Task: estimate the r2SCAN with spin-orbit coupling result for Al6 Mo1 Ti1 in P4/mmm, #123.
Answer: inversion energy by r2SCAN (negative if inverted) -1.97 eV

Q: What does r2SCAN with spin-orbit coupling give for Ge1 Sc4 Te4 in C2/m, #12?
A: The inversion energy by r2SCAN (negative if inverted) is 0.28 eV.

Q: What does r2SCAN with spin-orbit coupling give for As1 Bi3 In4 in P-43m, #215?
A: The inversion energy by r2SCAN (negative if inverted) is -1.75 eV.

Q: What does r2SCAN with spin-orbit coupling give for CdIn2GeAs4 in I-42m?
A: The inversion energy by r2SCAN (negative if inverted) is 0.09 eV.